Computed values

When a Br atom (bonded to Ti, and to 2 Ru of the surface; Br-Ti 2.86 Å, Br-surface Ru 2.61 to 2.62 Å) of intact adsorbed TiBr4 on Ru(0001) with one hcp-bound O atom per four top-layer Ru atoms (2×2 periodicity) (0.99 nm⁻² coverage) is calculated with r2SCAN+rVV10 (remark: partly dissociated, with a bond stretched by over 18%; at best metastable, as a reacted form is lower; a bond of the surface opens), the height above the adsorbate-free surface's top heavy atom is 1.1 Å. When an N atom (in a molecule with no bond to the surface; bonded to 2 C and Ta; N-C 1.45 Å, N-Ta 1.97 Å) of intact adsorbed Ta(NMe2)5 on clean NiAl(110) (1.08 nm⁻² coverage) is calculated with r2SCAN+rVV10, the height above the adsorbate-free surface's top heavy atom is 6.9 Å. When an F atom (in F5W; bonded to W; F-W 1.89 Å) of the adsorbed product of the step WF6 → WF5* + F* on clean (111) surface of rhodium (1.01 nm⁻² coverage) is calculated with r2SCAN+rVV10 (remark: the product may have lower forms), the height above the adsorbate-free surface's top heavy atom is 4.2 Å. When a Cl atom (in Cl3Si; bonded to Si; Cl-Si 2.03 Å; one of 4 alike) of the adsorbed product of the step Si2Cl6 → SiCl3* + SiCl3* (SiCl3 = trichlorosilyl) on clean InP(110) (0.68 nm⁻² coverage) is calculated with r2SCAN+rVV10 (remark: the product may have lower forms), the height above the adsorbate-free surface's top heavy atom is 3.2 Å. We ran r2SCAN+rVV10 on an F atom (bonded to 2 In of the surface; F-surface In 2.20 to 2.24 Å; one of 2 alike) of reacted NF3 (split into NO (with O from the slab, on O) and 3 × F (on In)) on bixbyite In2O3 exposing an adsorbate-free (111) plane (0.56 nm⁻² coverage) (remark: other products may be lower) and found that its height above the adsorbate-free surface's top heavy atom is 0.4 Å.